Computed values

TiMo [Cmmm] (at 8 GPa) was studied in revTPSS, where its density of states at the Fermi level equals 1.111 states/eV per atom and its mean Fermi velocity equals 4.654 10⁵ m/s.

Mn$_6$AuGaC$_2$ [P4/mmm] ((100) biaxial strain, ε$_∥$ = +1%, ε$_⊥$ = 0) was studied in r²SCAN, where its density of states at the Fermi level equals 0.480 states/eV per atom, its spin polarisation near the Fermi level equals -4.94 % and its largest spin moment on one atom equals 3.077 μB.

Within r²SCAN, RuNiGe$_2$ [P2$_1$] (biaxial ε$_∥$ = +1.5%, (010) plane) is found to have a density of states at the Fermi level of 0.142 states/eV per atom.

Within PBEsol, NaCl-type VH is found to have a density of states at the Fermi level of 0.796 states/eV per atom and a mean Fermi velocity of 3.034 10⁵ m/s.

Cu3CoNi2P3 [Amm2] was studied in MS2, where its density of states at the Fermi level equals 0.507 states/eV per atom.

SrPd$_5$ [P6/mmm] was studied in vdW-DF-cx (remark: doubtful), where its density of states at the Fermi level equals 0.905 states/eV per atom.

Within PBE, SnGe [P6$_3$mc] (under an applied pressure of 0.5 GPa) is found to have a density of states at the Fermi level of 0.020 states/eV per atom.

Within PBE, FeB-type HfSi [Pnma] is found to have a density of states at the Fermi level of 0.197 states/eV per atom.

Ge$_3$Sn$_3$Si$_2$ [Cm] (under an applied pressure of 4.5 GPa) was studied in revPBE, where its density of states at the Fermi level equals 0.023 states/eV per atom.

Within r²SCAN, W$_2$NbC$_3$ [P-3m1] is found to have a density of states at the Fermi level of 0.406 states/eV per atom.

Within WC, AuMn [Pm-3m] (remark: not the ground state) is found to have a density of states at the Fermi level of 0.526 states/eV per atom, a mean Fermi velocity of 7.033 10⁵ m/s, a spin polarisation near the Fermi level of -44.22 %, a shear modulus (Hill average) of 39.58 GPa, a Young's modulus (Hill average) of 108.0 GPa and an elastic constant C11 of 150.7 GPa.

Within PBE, CuCoPtNi [Pmmm] (+1.5% biaxial strain in the (100) plane, other dimensions held) is found to have a density of states at the Fermi level of 1.268 states/eV per atom, a mean Fermi velocity of 2.593 10⁵ m/s, a spin polarisation near the Fermi level of -66.95 % and a largest spin moment on one atom of 1.822 μB.

Within rVV10, Ge$_2$SbGaTe$_5$ [P3m1] (remark: doubtful) is found to have a density of states at the Fermi level of 0.344 states/eV per atom.

Mn4N [Pm-3m] was studied in PBEsol, where its density of states at the Fermi level equals 1.038 states/eV per atom, its spin polarisation near the Fermi level equals 62.93 %, its shear modulus (Hill average) equals 158.5 GPa, its Young's modulus (Hill average) equals 391.1 GPa, its elastic constant C11 equals 493.6 GPa and its elastic constant C12 equals 120.0 GPa.

PdPtGeSi [Pm] was studied in r2SCAN+rVV10+SOC, where its density of states at the Fermi level equals 0.250 states/eV per atom.

Within LDA, TaSnSe4 [P2/m] (+3% uniaxial strain along [001]) is found to have a density of states at the Fermi level of 0.514 states/eV per atom and a uniaxial stress, positive in tension of 2.686 GPa.

In the lab, unstrained CoFe (Pm-3m) shows an ordered moment of 2.8 μB (for Fe, ordered alloy, approximate, neutron diffraction and magnetization). CoFe [Cmm2] (biaxial ε$_∥$ = +4.5%, (010) plane) was studied in PBEsol, where its density of states at the Fermi level equals 1.114 states/eV per atom, its spin polarisation near the Fermi level equals -62.68 %, its largest spin moment on one atom equals 2.564 μB and its mean in-plane stress, positive in tension equals 14.47 GPa.

SbVSe$_4$ [P-6m2] was studied in PBE+D3(BJ) (remark: doubtful), where its density of states at the Fermi level equals 0.374 states/eV per atom.

Within r²SCAN, Ni$_2$GeSi [P2$_1$/m] (under an applied pressure of 2 GPa) is found to have a density of states at the Fermi level of 0.248 states/eV per atom.

ZrHfCu$_2$ [Pmma] (under an applied pressure of 16 GPa) was studied in PBEsol (remark: doubtful: the k-mesh, or the interpolation on it, may be too coarse), where its density of states at the Fermi level equals 0.865 states/eV per atom.

Pb$_2$CuH$_6$ [I4/mmm] was studied in r²SCAN, where its density of states at the Fermi level equals 0.132 states/eV per atom.

Within rVV10, TlInAsBr [Fmmm] (biaxial ε$_∥$ = -2%, (100) plane) is found to have a density of states at the Fermi level of 0.286 states/eV per atom.

NiS [Fm-3m] (-0.5% biaxial strain in the (001) plane) was studied in BLYP, where its density of states at the Fermi level equals 0.773 states/eV per atom, its mean Fermi velocity equals 6.201 10⁵ m/s, its energy relative to the unstrained cell equals 0.560 meV/atom and its mean in-plane stress, positive in tension equals -1.135 GPa.

Within PBE, RuCoRh [P3m1] is found to have a density of states at the Fermi level of 1.234 states/eV per atom, a mean Fermi velocity of 3.960 10⁵ m/s, a spin polarisation near the Fermi level of -18.24 % and a largest spin moment on one atom of 1.526 μB.